First-principles data

rhombohedral LiFe6Si2Ge2 (space group No. 160)
functional: DFT-LDA
near-Fermi-level density of states (DOS, window half-width ≈ 0.4 eV): 0.765 states/eV per atom
spin polarization P close to the Fermi level: -57.60 %
max. atomic spin moment ms: 1.583 μ_B

rhombohedral TiTaCo8Cu2 (space group No. 160), gold on the cobalt site (site 4 of 4), 12.5% Au-doped
functional: r2SCAN meta-GGA
remark: doubtful
near-Fermi-level density of states (DOS, window half-width ≈ 0.4 eV): 0.815 states/eV per atom
spin polarization P close to the Fermi level: -44.34 %
total spin moment per cell: 9.329 μ_B
max. atomic spin moment ms: 1.780 μ_B

monoclinic Ga7AsSb6 (space group No. 8), phosphorus on the antimony site (site 3 of 6), sublattice concentration 1/18
functional: r2SCAN+rVV10
remark: doubtful
near-Fermi-level density of states (DOS, window half-width ≈ 0.4 eV): 0.023 states/eV per atom

Fe6PtNi (space group Fm-3m)
functional: DFT (PBE)
near-Fermi-level density of states (DOS, window half-width ≈ 0.4 eV): 1.126 states/eV per atom
spin polarization P close to the Fermi level: -53.02 %
max. atomic spin moment ms: 2.639 μ_B

Cr3Si-type Nb3Pt
functional: DFT (PBE)
remark: doubtful
near-Fermi-level density of states (DOS, window half-width ≈ 0.4 eV): 1.036 states/eV per atom

trigonal PtSeTe (space group No. 156), phosphorus on the selenium site, sublattice concentration 1/9
functional: DFT (PBE)
remark: doubtful: the average over energy may be far from the value at the Fermi level itself, and can even change the other way
near-Fermi-level density of states (DOS, window half-width ≈ 0.4 eV): 0.323 states/eV per atom

HfZrS2Te2 (space group P3m1), I substituting for Te (next to 3 Hf), 25% I
functional: r2SCAN+D3(BJ)-ATM
near-Fermi-level density of states (DOS, window half-width ≈ 0.4 eV): 0.333 states/eV per atom

trigonal NbWS3Te (space group No. 156), neutral sulfur vacancy (site 3 of 3), supercell of 24 atoms
functional: PBE+D3(BJ)
remark: doubtful
near-Fermi-level density of states (DOS, window half-width ≈ 0.4 eV): 0.586 states/eV per atom

hexagonal MoPI (space group No. 186)
functional: r2SCAN+rVV10
near-Fermi-level density of states (DOS, window half-width ≈ 0.4 eV): 0.377 states/eV per atom

hexagonal TaWMo2S8 (space group No. 187)
functional: r2SCAN meta-GGA
remark: doubtful
near-Fermi-level density of states (DOS, window half-width ≈ 0.4 eV): 0.167 states/eV per atom

hexagonal Cr4GaAlC2 (space group No. 187), phosphorus on the carbon site, 25% P-doped
functional: DFT (PBE)
near-Fermi-level density of states (DOS, window half-width ≈ 0.4 eV): 0.856 states/eV per atom
spin polarization P close to the Fermi level: -0.12 %
total spin moment per cell: 2.636 μ_B

trigonal TaTi3N4 (space group No. 164), neutral antisite tantalum on the titanium sublattice (site 2 of 2), supercell of 32 atoms
functional: optB88-vdW
near-Fermi-level density of states (DOS, window half-width ≈ 0.4 eV): 0.639 states/eV per atom

trigonal Si3CGe2 (space group No. 156), phosphorus on the germanium site (site 2 of 2), 12.5% P-doped
functional: GFN1-xTB (tight binding)
near-Fermi-level density of states (DOS, window half-width ≈ 0.4 eV): 0.160 states/eV per atom

MnNiTiO4 (space group Imma)
functional: DFT (PBEsol)
remark: not the ground state
near-Fermi-level density of states (DOS, window half-width ≈ 0.4 eV): 0.438 states/eV per atom
spin polarization P close to the Fermi level: -5.29 %
max. atomic spin moment ms: 4.184 μ_B
E_mix (ref. Ni2TiO4 and Mn2TiO4, both Fd-3m): -3.37 meV per atom

ZrTiSi4 (space group F222), As substituting for Si (next to 9 Si, 2 Ti and 3 Zr), 6.25% As
functional: DFT (PBEsol)
near-Fermi-level density of states (DOS, window half-width ≈ 0.4 eV): 0.311 states/eV per atom

monoclinic WMoTe4 (space group No. 11), neutral tellurium vacancy (site 4 of 4), supercell of 24 atoms
functional: PBE+D3(BJ)
near-Fermi-level density of states (DOS, window half-width ≈ 0.4 eV): 0.353 states/eV per atom

B2 ZrRu (space group No. 221)
functional: DFT (PBEsol)
near-Fermi-level density of states (DOS, window half-width ≈ 0.4 eV): 0.326 states/eV per atom

cubic Mg3Sb2P4 (space group No. 215), neutral antimony vacancy (site 1 of 2), supercell of 36 atoms
functional: DFT (PBEsol)
near-Fermi-level density of states (DOS, window half-width ≈ 0.4 eV): 0.226 states/eV per atom

tetragonal YCuAsP (space group No. 129)
functional: r2SCAN meta-GGA
near-Fermi-level density of states (DOS, window half-width ≈ 0.4 eV): 0.210 states/eV per atom

monoclinic Ag9In2Sn (space group No. 10)
functional: DFT (PBEsol)
near-Fermi-level density of states (DOS, window half-width ≈ 0.4 eV): 0.293 states/eV per atom

tetragonal TiNiSi2 (space group No. 123)
functional: DFT-LDA
near-Fermi-level density of states (DOS, window half-width ≈ 0.4 eV): 0.512 states/eV per atom

rhombohedral Pt3NiAl4 (space group No. 146)
functional: DFT (PBE)
remark: doubtful
near-Fermi-level density of states (DOS, window half-width ≈ 0.4 eV): 0.197 states/eV per atom

B2 LuIr (space group Pm-3m), Sc substituting for Lu, 25% Sc
functional: DFT (PBEsol)
remark: doubtful
near-Fermi-level density of states (DOS, window half-width ≈ 0.4 eV): 0.383 states/eV per atom

orthorhombic MnFePd3Ni3 (space group No. 47)
functional: AM05
near-Fermi-level density of states (DOS, window half-width ≈ 0.4 eV): 0.793 states/eV per atom
spin polarization P close to the Fermi level: -32.96 %
max. atomic spin moment ms: 3.713 μ_B

rhombohedral BiSb3 (space group No. 160), germanium on the antimony site (next to 6 Sb), sublattice concentration 1/21
functional: DFT (PBEsol)
near-Fermi-level density of states (DOS, window half-width ≈ 0.4 eV): 0.239 states/eV per atom

L12 PdAu3 (space group No. 221), neutral boron interstitial, supercell of 32 atoms
functional: DFT (PBEsol)
near-Fermi-level density of states (DOS, window half-width ≈ 0.4 eV): 0.312 states/eV per atom

triclinic Li9Al4 (space group No. 2), mercury on the aluminum site (site 1 of 2), sublattice concentration 1/8
functional: DFT (PBEsol)
near-Fermi-level density of states (DOS, window half-width ≈ 0.4 eV): 0.289 states/eV per atom

orthorhombic PtNiSi2 (space group No. 31), aluminum on the nickel site, sublattice concentration 1/8
functional: r2SCAN meta-GGA
near-Fermi-level density of states (DOS, window half-width ≈ 0.4 eV): 0.317 states/eV per atom

trigonal TiVI6 (space group No. 162), neutral hydrogen interstitial, supercell of 24 atoms
functional: PBE+D3(BJ)
near-Fermi-level density of states (DOS, window half-width ≈ 0.4 eV): 0.624 states/eV per atom
spin polarization P close to the Fermi level: 46.45 %
total spin moment per cell: 6.853 μ_B
max. atomic spin moment ms: 2.124 μ_B

tetragonal LaFeSi (space group No. 129), neutral iron vacancy, supercell of 24 atoms
functional: LAK
near-Fermi-level density of states (DOS, window half-width ≈ 0.4 eV): 0.793 states/eV per atom

tetragonal CoCuAl2 (space group No. 123)
functional: DFT (PBEsol)
near-Fermi-level density of states (DOS, window half-width ≈ 0.4 eV): 0.413 states/eV per atom
spin polarization P close to the Fermi level: 0.82 %
max. atomic spin moment ms: 0.377 μ_B

trigonal SnGeSi (space group No. 156), bismuth on the tin site (next to 4 Si), sublattice concentration 1/8
functional: TPSS
near-Fermi-level density of states (DOS, window half-width ≈ 0.4 eV): 0.200 states/eV per atom